Within HSE06, substitutional nitrogen (N_O) with additional hydrogen near the a-HfO2/a-In2O3 heterointerface (a-In2O3 side of interface 1, d = 0.6 Å) (remark: one site in one model; one charge is only metastable; the glass itself may hold the carrier; the passivant doesn't stay bonded at the defect; includes a wider rearrangement of the stack; an unsure charge correction; its depth differs with its charge; this method missed its lab check) is found to have a thermodynamic charge-state transition energy (+6/+5) measured from the valence band top of amorphous In2O3 of 2.56 eV.